AsBa2GeN [P2_1/m], (010) surface plane, 6.3 Å thin film by optPBE-vdW (remark: doubtful: it includes the strain energy of another functional's geometry) → surface energy 0.49 J/m²
monoclinic gallium sesquisulfide, antimony substituting for sulfur (Sb_S) (site 1 of 3), 1/24 substitution by B3PW91 (remark: doubtful) → theoretical widest gap near the Fermi level 1.448 eV; vs experimental value: undoped Ga2S3 (Cc): band gap 2.8 eV
Y2Zn2Al intermetallic [P4/mbm], (100) surface plane, 13.8 Å thin film by r2SCAN+rVV10 → surface energy 1.46 J/m²
BTO [C222_1], selenium substituting for oxygen (Se_O) (site 3 of 5), 1/18 substitution by HSE06 (remark: doubtful: it includes the strain energy of another functional's geometry) → substitution energy 4.43 eV
LaNiBi intermetallic [F-43m], (110) surface plane, 7.0 Å thin film by HSE06 → ionization energy 3.58 eV
cesium potassium sulfide CsKS [P4/nmm], neutral potassium vacancy defect (Vac_K), 24-atom simulation cell, with respect to the elemental phases by r2SCAN+D3(BJ)-ATM → formation energy 2.87 eV
rubidium gallium iodide Rb4GaI5 [I4] by r²SCAN → formation energy -1.55 eV per atom
molybdenum zinc indium fluoride MoZnInF6 [P312] by HSE06 → volume 17.7 Å³ per atom
Au5Cu4Ga2 intermetallic [C2/m] by GAM → density of states within about 0.4 eV of the Fermi level 0.274 states/eV per atom
silver zinc indium sulfide AgZn3InS5 [P1], bismuth substituting for sulfur (Bi_S) (site 2 of 10), 1/20 substitution by PET-OMat-S (machine-learned potential) → substitution energy 3.13 eV
Na3VBr6 [C2], (100) surface, 13.4 Å film by HSE06 → theoretical band gap 2.13 eV
MgZn6Ga2 intermetallic [Immm], (010) surface plane, 7.4 Å thin film by SevenNet-0 (machine-learned potential) → surface energy 0.59 J/m²